Calculated properties

Within r2SCANh, orthorhombic Cu$_{3}$PSe$_{2}$S$_{2}$ (Pmn2$_{1}$) is found to have a calculated min. direct gap of 1.57 eV, a volumetric mass density of 4.91 g/cc and a decomposition energy ΔE$_{d}$ (compound minus competing phases) of 19 meV atom⁻¹. Within r²SCAN, rhombohedral CaOs$_{2}$O$_{6}$ (R32) is found to have a calculated min. direct gap of 0.91 eV. orthorhombic Mn$_{2}$Cu$_{2}$AsP (C222) was studied in r²SCAN, where its calculated min. direct gap equals 0.67 eV. Within HSE06, trigonal RbInSn$_{2}$Te$_{6}$ (P$\bar{3}$1m) is found to have a calculated min. direct gap of 0.85 eV. Within r2SCAN0, K2NiF4-type K$_{2}$ZnF$_{4}$ is found to have a calculated min. direct gap of 9.52 eV, a volumetric mass density of 3.46 g/cc and a decomposition energy ΔE$_{d}$ (compound minus competing phases) of -5 meV atom⁻¹. Ag1 Cl6 Ir1 Rb2 (Fm3̄m, cubic) was studied in HSE06, where its calculated min. direct gap equals 2.20 eV. Within HSE06, Dion–Jacobson RbLaNb$_{2}$O$_{7}$ (P4/mmm) is found to have a calculated min. direct gap of 3.34 eV. Within r2SCAN+U, CaFeO3 (P-1) is found to have a calculated min. direct gap of 1.39 eV. Within HSE06, monoclinic BrCl (P2) is found to have a calculated min. direct gap of 1.18 eV. In the lab, Li4SnS4 (orthorhombic, Pnma) shows a band gap of 3.54 eV. tetragonal Li$_{4}$SnS$_{4}$ (I$\bar{4}$2m) was studied in HSE06, where its calculated min. direct gap equals 3.92 eV. Within HSE06, trigonal Ca$_{4}$Nb$_{2}$O$_{9}$ (P3) is found to have a calculated min. direct gap of 5.10 eV. Within r2SCAN+D4, monoclinic C$_{2}$N$_{4}$S$_{2}$ (C2/m) is found to have a calculated min. direct gap of 2.56 eV.